Calculated properties

## Ge4S2SeTe (space group P21/m), (010) face, 5.9 Å thick film
r2SCAN results
computed min. direct gap: 0.670 eV